Simulation summary

Within DFT (r2SCAN), orthorhombic SrY2TiN4 (space group Cmcm) is found to have an elastic tensor component C44 of 37.9 GPa, an elastic tensor component C55 of 93.3 GPa and an elastic tensor component C66 of 64.9 GPa.
Within DFT (r2SCAN), Fe2NiSi (space group F-43m) is found to have an elastic tensor component C11 of 279 GPa, an elastic tensor component C12 of 176 GPa and an elastic tensor component C44 of 142 GPa.